PBE+U run on Mn2F5 in C2/m, #12 finished: volume = 15.7 Å3/atom